Calculated properties

We ran PW6B95-D3(BJ)//ωB97X-D3(BJ) on the gas-phase abstraction Rh(EtCp)(CO)2 + Cl → Rh(cyclo[C(CH2CH2)CHCHCHCH])(CO)2 + HCl (remark: the same calculation in ωB97M-V missed its lab check on transition metals' reaction enthalpies) and found that its ΔH_rxn at 298 K is -8.1 kJ/mol. When an O atom (of a hydroxyl; neighbours Ga at 1.92 Å (which has 4 O), Ga at 2.17 Å (5 O), In at 2.37 Å (6 O); H at 0.994 Å; 0.99 Å from the defect) at interstitial H (charge +1; as a hydroxyl; nearest metals Ga at 2.2 Å, Ga at 2.5 Å, In at 2.7 Å, In at 2.8 Å and Ga at 2.8 Å) in In-Ga-O in the amorphous phase (In:Ga at. ratio 2:1) (spectrum broadened by 1 eV, photon energies calibrated using the experimental ZnO peak) is calculated with r2SCAN with half a core hole (remark: not checked against measurements; a learned potential made the glass), the oxygen K-shell absorption cross-section σ at the spectrum's only peak is 1.79 Mb. When substitutional K on the Zr site in orthorhombic ZrO2 in Pca21 is calculated with DD-RSH-CAM (remark: a further charge may be stable), the highest thermodynamically stable charge state is 3 e and the lowest thermodynamically stable charge state is -3 e. We ran r2SCAN+rVV10 on the etch step SOCl2(g) → Cl (on 4 Sr) + SOCl (on 1 O and 3 Sr), with the surface's Ti-O, Sr-O, Sr-O and Sr-O parted (SOCl2 breaking its S-Cl bond) on bare tetragonal SrTiO3(001), SrO-ended (1.21 nm² cell) (remark: not checked against measurements; a higher saddle may lie on the way; a lower path may exist; the path starts from an adduct; the saddle covers only a later part of the step; the saddle may be that of another motion) and found that its Ea from the initial state of the path is 0.21 eV, its ΔETS (relative to the separated reactants) is -3.97 eV and its highest overall barrier between any state and a later state on the energy profile is 0.21 eV. We ran HSE06 on r2SCAN geometries (VASP) on antimony replacing aluminum at the intrinsic stacking fault on the (111) plane in cubic AlSb in F-43m (net charge 0, measured from its energy on the bulk site) (remark: not checked against measurements) and found that its E_seg (hexagonal stacking, 0.5 Å from the fault midplane toward the cation face) is -0.174 eV and its E_site (hexagonal stacking, 3.1 Å from the fault midplane toward the anion face) is -0.038 eV. We ran r²SCAN on the H-Ti pair (H_{i}–Ti_{Hf}) in monoclinic HfO2 in P21/c (net spin moment: 1 μB for charge 0, 0 μB for charge -1, metastable defect configuration for charge 0) (remark: one charge is never the lowest (negative U); the host also self-traps holes; such energies were too low in their lab check) and found that its vertical optical emission energy, defect to valence band, charge -1 before capture is 0.57 eV. We ran PBEsol on HSE06 geometries on In on Ga's site next to a vacancy of N in wurtzite GaN in P63mc (charge +2, spin 1/2, about Cs symmetry, nucleus: Ga with 4 N at 1.94 to 1.95 Å, 3.29 Å from the atom with the most spin, mean of 2 alike) (remark: the sign means little, as η is near 1) and found that its ⁶⁹Ga quadrupolar coupling constant CQ is 5.31 MHz. When the aqueous conversion of [Sc(C2H4NO2)2(H2O)3]⁺ (capped octahedral, singlet, ligand bound by 2 amine N and 2 carboxyl O) to [Sc(C2H4NO2)2(H2O)4]⁺ (dodecahedral, singlet, ligand bound by 2 amine N and 2 carboxyl O) (balanced by liquid water; ligand, in any protonation state: glycinate) is calculated with ωB97M-V/SMD//B3LYP-D4 with 12 explicit outer waters and a learned potential's vibrations (remark: not checked against measurements; unsure by about 10 kJ/mol), the ΔG° at 25 °C is 10.0 kJ/mol. When an O atom (bonded to 1 In and 2 Ga; 3.09 Å from the defect) at an O vacancy (charge +2; the missing O was bonded to 1 In, 1 Ga and 1 Zn; nearest metals Zn at 1.7 Å, Ga at 1.9 Å, In at 2.3 Å, Ga at 3.5 Å and Ga at 3.8 Å) in amorphous In-Ga-Zn-O (In:Ga:Zn = 2:3:1) is calculated with HSE06 on r2SCAN geometries (remark: such values missed their lab check; a learned potential made the glass), the C_Q (e²qQ/h) of ¹⁷O is 6.07 MHz. We ran r²SCAN on an O atom (bonded to 2 Ga and 1 Zn; 3.88 Å from the defect) at interstitial H (charge -1; as H on metal; nearest metals Ga at 1.6 Å, In at 2.1 Å, In at 2.9 Å, Zn at 3.4 Å and Ga at 3.7 Å) in amorphous In-Ga-Zn-O (In:Ga:Zn = 2:1:3) (remark: such values missed their lab check; a learned potential made the glass; usually not the lowest form at this charge; includes a lasting rearrangement of the glass) and found that its C_Q (e²qQ/h) of ¹⁷O is 4.78 MHz and its EFG asymmetry parameter η is 0.47. When the decomposition of *IrH(PF3)4 to *IrH(PF3)3 and *PF3 on CO-modified Ir(111) (CO coverage 5.6 nm⁻²) (cell cross-section 1.61 nm^2) is calculated with RPBE//rev-vdW-DF2 (remark: no saddle was found on the path), the proposed-path peak energy vs. separately adsorbed products is 3.37 eV and the maximum energy along the proposed reaction path, relative to the gas-phase reactant is 3.38 eV. We ran RPBE//rev-vdW-DF2 on the reaction NiCl2* → NiCl* + Cl* on Al/Ni-terminated NiAl(110) precovered with 22.4 Ni per nm² (0.94 nm² cell) (remark: the surface itself rearranges; the layer rearranges into a higher form than its reference, and a lower one may exist; an adsorbed state may be short-lived; the layer rearranges into a lower form than its reference; the saddle has no imaginary mode on a rigid slab; the program warned about an electronic state; the saddle is mainly another motion than the bond's breaking) and found that its Ea of the reverse step, with the products adsorbed apart as the reference is 1.35 eV. We ran r2SCAN on r2SCAN+rVV10 geometries on intact adsorbed SiH2I2 on bare, distorted (100) surface of cubic TaN (adsorbed at a surface density of 0.65 × 10¹⁴ per cm²) (remark: the thin slab distorts; the surface is metastable, as it has a lower form; at best metastable, as a reacted form is lower) and found that its work function Φ of the adsorbate/substrate system is 3.58 eV. When a free-standing (100) film of 6 cation layers cut from polar orthorhombic (Pca21) Hf0.5Zr0.5O2 (polar axis c, Hf and Zr in alternate planes, 1×2 cell, bare, doped with 1 Mg for Hf and 1 O vacancy per 51 Å² cell, dopants in the middle layers) is calculated with LDA on r2SCAN+rVV10 geometries (remark: not checked against measurements; the doped film is only metastable; includes a rearrangement of a face; its sign can depend on which middle layer the dopants took), the doping-induced change in the work function difference between faces (initially higher vacuum-level face minus initially lower) is -0.22 eV. We ran LAK ΔSCF on r2SCAN geometries on a Ga atom (with a share of the trapped electrons; neighbours O at 1.86, 1.92 and 2.02 Å; nearest metal In at 2.68 Å; 2.37 Å from the defect) at interstitial H (charge -1; as a hydroxyl; nearest metals Ga at 2.3 Å, Ga at 2.4 Å, In at 2.8 Å, In at 3.0 Å and In at 3.1 Å) in In-Ga-O in the amorphous phase (In:Ga at. ratio 3:1) (remark: not checked against measurements; a learned potential made the glass; it may ionize in a larger cell; metals trap two of the electrons, and in HSE06 such forms are almost never as stable as charge +1; without the cell's charged background, about 0.2 eV higher per unit of positive charge) and found that its EB(Ga 2p) − ⟨EB(Ga 2p, defect-free film)⟩ is -0.74 eV. When the dissociation of adsorbed HCOOH into adsorbed HCOO and H on PF3-precovered Rh(111) (3.0 PF3 per nm²) (cell cross-section 1.01 nm^2) is calculated with rev-vdW-DF2 (remark: not checked against measurements), the reaction energy with each species adsorbed separately is -0.59 eV. When an extra Ga atom in amorphous SiO2 with one OH group per six Si (charge q = +1, EF − E_VBM = Eg/2, mean of the per-cell minimum-energy sites) is calculated with HSE06 on r2SCAN geometries (remark: not checked against measurements; the glass is a bond-switching model), the formation energy with μ_Ga set to the energy of an isolated Ga atom is -2.37 eV. When tetragonal (P42/nmc) Hf0.5Zr0.5O2:Ho with Ho at a cation-site fraction of 18.8% and compensating V_O at an O-site fraction of 4.69% (fully relaxed, single Hf13Zr13Ho6O61 SQS) is calculated with LDA (remark: the same calculation in r2SCAN+rVV10 missed its lab check; the polar phase is strongly distorted; a more distorted form of the stress-free polar phase is lower; the tetragonal cell is distorted, and is tetragonal only on average; nearer to cubic than to tetragonal), the relative energy (polar Pca2_1 phase = 0) is -80.4 meV per formula unit. We ran RPBE on grain-boundary Be in bcc Mo, S3 (112)[1-10] symmetric tilt boundary (one impurity atom per 0.73 nm²) (remark: only its sign in r2SCAN was checked against measurements) and found that its Rice-Wang strengthening energy per solute atom (positive = strengthening, negative = embrittling), solute in its most stable site on either fracture surface is -0.69 eV. We ran PBEsol on HSE06 geometries on substitutional Fe on the Ge site in tetragonal GeO2 (charge -1, spin 5/2, about D2h symmetry, nucleus: Ge with 6 O at 1.85 to 1.93 Å, 3.42 Å from the atom with the most spin, mean of 4 alike) and found that its ⁷³Ge quadrupolar coupling constant is 10.8 MHz and its N↑ − N↓ in the atom's Voronoi cell is 0.005 electrons. We ran RPBE on r2SCAN geometries on B_i in amorphous Ru80P20 (starting positions at the largest voids, after relaxation, mean over sites) (remark: not checked against measurements; a learned potential made the glass) and found that its solution energy relative to bulk B is -0.47 eV. When B substituting for Si at the Σ3 (112)[1-10] symmetric tilt grain boundary in diamond-cubic Si (most stable site, charge 0, one solute atom per 1.45 nm²) is calculated with r²SCAN (remark: a carrier is delocalized, so it depends on the cell's size), the shortest B–Si interatomic distance involving the solute is 2.01 Å, the Bader charge of the B solute is -1.86 e and the Voronoi cell volume of the B solute is 13.9 Å3. We ran HSE06-D3(BJ)//r2SCAN+rVV10 on the etch step (*N)2(*NH)SiCl + H2O(g) → (*N)2(*NH)Si(OH) + HCl(g) (H2O replacing Cl) on (0001) surface of β-Si3N4 terminated by NH2 (6.0 nm⁻²) and NH (6.0 nm⁻²) (supercell cross-section 1.50 nm²) (remark: not checked against measurements; a better way to the gas may need less) and found that its E_des of the gaseous product is 0.29 eV. We ran HSE06 on substitutional Pt on the Si site in 3C-SiC (3C polytype, charge +1, spin 1/2, about C1 symmetry, nucleus: Si with 4 C at 1.88 to 1.90 Å, 3.15 Å from the atom with the most spin) (remark: the isotropic part lacks core polarization) and found that its ²⁹Si A-tensor principal component of least magnitude is -14.8 MHz, its ²⁹Si hyperfine parameter A2 (principal values ordered by magnitude) is -15.0 MHz and its silicon-29 hyperfine interaction along the principal axis of strongest coupling is -19.4 MHz.